Calculated properties

| compound | space group | case | theory | remark | result |
|---|---|---|---|---|---|
| NbSbTi | I4/mmm | - | DFT (r2SCAN) | - | volumetric mass density 7.443 g/cm^3; average nearest-neighbor distance 2.809 Å; unit cell dimension a 4.033 Å; c lattice constant 14.40 Å; minimum distance from Nb to any other atom 2.852 Å |
| MoSSe$_{3}$Sn | Pm | - | r2SCAN+rVV10 | - | volumetric mass density 5.718 g/cm^3; average nearest-neighbor distance 2.515 Å; unit cell dimension a 5.871 Å; unit cell dimension b 3.556 Å; c lattice constant 6.734 Å; lattice angle β of the conventional cell 92.14 ° |
| Ba$_{3}$O$_{9}$Ru$_{2}$Sc | P-3m1 | - | DFT (r2SCAN) | - | volumetric mass density 6.684 g/cm^3; average nearest-neighbor distance 2.156 Å; unit cell dimension a 5.724 Å; c lattice constant 7.031 Å; average nearest-neighbor distance at the 6-coordinate Ru site 1.987 Å |
| C$_{4}$H$_{6}$N$_{2}$Te$_{2}$Pb | Pmmn | P = 1 GPa | HSE06+D3 | - | volumetric mass density 3.787 g/cm^3; average nearest-neighbor distance 1.301 Å; average nearest-neighbor distance at the 4-coordinate Pb site 2.319 Å |
| MnSe$_{2}$Te$_{2}$Zn$_{3}$ | Cmm2 | - | DFT (PBEsol) | not the ground state | volumetric mass density 5.566 g/cm^3; average nearest-neighbor distance 2.526 Å; unit cell dimension a 8.161 Å; unit cell dimension b 8.411 Å; c lattice constant 5.775 Å; average nearest-neighbor distance at the 6-coordinate Zn site 2.682 Å |
| Li2CdSiS2Se2 | Pc | - | DFT (r2SCAN) | - | volumetric mass density 3.534 g/cm^3; average nearest-neighbor distance 2.296 Å; unit cell dimension a 6.834 Å; unit cell dimension b 7.946 Å; c lattice constant 7.942 Å; lattice angle β of the conventional cell 124.9 ° |
| HfTe$_{3}$ | Cmcm | - | r2SCAN+D3(BJ) | - | volumetric mass density 7.939 g/cm^3; average nearest-neighbor distance 2.878 Å; unit cell dimension a 5.914 Å; unit cell dimension b 20.30 Å; c lattice constant 3.911 Å; average distance from the Te site to its first coordination shell 2.978 Å |
| Cr$_{2}$La$_{3}$N$_{6}$ | I4/mmm | ferromagnetic (110) planes stacked antiferromagnetically | DFT (r2SCAN) | - | volumetric mass density 6.726 g/cm^3; average nearest-neighbor distance 2.070 Å |
| Co$_{3}$FeTi$_{4}$ | P4/mmm | - | DFT (r2SCAN) | doubtful | volumetric mass density 6.611 g/cm^3; average nearest-neighbor distance 2.574 Å; unit cell dimension a 2.985 Å; c lattice constant 11.96 Å; average nearest-neighbor distance at the 12-coordinate Co site 2.722 Å |
| AgAsNa$_{2}$S$_{4}$ | Pmn2$_{1}$ | - | DFT (r2SCAN) | - | volumetric mass density 2.987 g/cm^3; average nearest-neighbor distance 2.353 Å; unit cell dimension a 7.867 Å; unit cell dimension b 7.427 Å; c lattice constant 6.793 Å; average nearest-neighbor distance at the 4-coordinate Na site 2.750 Å |
| ordered In$_{0.5}$Al$_{0.5}$S | C2/c | - | DFT (PBEsol) | - | volumetric mass density 3.681 g/cm^3; average nearest-neighbor distance 2.431 Å; unit cell dimension a 9.809 Å; unit cell dimension b 8.041 Å; c lattice constant 5.885 Å; lattice angle β of the conventional cell 126.8 ° |
| Mg$_{4}$Sn$_{3}$ | Immm | P = 2 GPa | DFT (r2SCAN) | - | volumetric mass density 4.797 g/cm^3; average nearest-neighbor distance 3.090 Å; (V − V$_{0}$)/V$_{0}$ -3.701 % |
| CaCuSbTe$_{3}$ | P2$_{1}$/m | - | hybrid DFT (HSE06) | - | volumetric mass density 5.708 g/cm^3; average nearest-neighbor distance 2.874 Å; unit cell dimension a 9.022 Å; unit cell dimension b 4.270 Å; c lattice constant 9.364 Å; lattice angle β of the conventional cell 101.2 ° |
| L12 Cu3Al | Pm-3m | - | DFT (PBEsol) | - | volumetric mass density 7.563 g/cm^3; average nearest-neighbor distance 2.566 Å; unit cell dimension a 3.629 Å; average nearest-neighbor distance at the 12-coordinate Cu site 2.566 Å |
| AlCr$_{2}$O$_{6}$Y | R3 | 62% unlike-species pairs, R3 ordering | hybrid DFT (HSE06) | not the ground state | volumetric mass density 5.108 g/cm^3; average nearest-neighbor distance 1.961 Å; unit cell dimension a 5.134 Å; c lattice constant 27.00 Å |
| AgBr$_{6}$Cs$_{2}$Sc | Fm-3m | - | hybrid DFT (HSE06) | - | volumetric mass density 4.371 g/cm^3; average nearest-neighbor distance 2.933 Å; unit cell dimension a 11.09 Å; average distance from the Br site to its first coordination shell 2.657 Å |
| Ca$_{3}$Hf$_{2}$Te$_{7}$ | I4/mmm | - | DFT (r2SCAN) | - | volumetric mass density 5.563 g/cm^3; average nearest-neighbor distance 2.914 Å; unit cell dimension a 5.566 Å; c lattice constant 26.41 Å; average nearest-neighbor distance at the 2-coordinate Te site 2.869 Å |
| NbPt$_{4}$S$_{6}$Se$_{4}$ | P3m1 | - | r2SCAN+rVV10 | - | volumetric mass density 7.569 g/cm^3; average nearest-neighbor distance 2.452 Å; unit cell dimension a 3.580 Å; c lattice constant 27.30 Å; average nearest-neighbor distance at the 6-coordinate Nb site 2.569 Å |
| CoCuNiSn$_{2}$ | P3m1 | - | DFT (r2SCAN) | - | volumetric mass density 8.883 g/cm^3; average nearest-neighbor distance 2.522 Å; unit cell dimension a 4.151 Å; c lattice constant 5.244 Å; average nearest-neighbor distance at the 11-coordinate Co site 2.692 Å |
| Al$_{2}$CoFe | I4$_{1}$/amd | - | DFT (PBEsol) | - | volumetric mass density 6.166 g/cm^3; average nearest-neighbor distance 2.450 Å; unit cell dimension a 5.660 Å; c lattice constant 11.35 Å |
| HfZr2Pt2NiAl3 | Ima2 | - | DFT (r2SCAN) | - | volumetric mass density 9.662 g/cm^3; average nearest-neighbor distance 2.626 Å; unit cell dimension a 7.103 Å; unit cell dimension b 12.22 Å; c lattice constant 7.054 Å |
| Ir$_{3}$O$_{8}$Si | Immm | - | DFT (r2SCAN) | - | volumetric mass density 10.19 g/cm^3; average nearest-neighbor distance 1.856 Å; unit cell dimension a 6.069 Å; unit cell dimension b 6.258 Å; c lattice constant 6.287 Å; average nearest-neighbor distance at the 6-coordinate Si site 1.814 Å |
| BC$_{3}$Ta$_{3}$ | Imm2 | - | DFT (r2SCAN) | - | volumetric mass density 13.28 g/cm^3; average nearest-neighbor distance 1.958 Å; unit cell dimension a 2.981 Å; unit cell dimension b 3.075 Å; c lattice constant 16.08 Å; average distance from the Ta site to its first coordination shell 2.515 Å |
| La3AuN3 | P4/mmm | - | DFT (r2SCAN) | - | volumetric mass density 8.423 g/cm^3; average nearest-neighbor distance 2.342 Å; unit cell dimension a 3.767 Å; c lattice constant 9.109 Å; average nearest-neighbor distance at the 2-coordinate Au site 2.093 Å |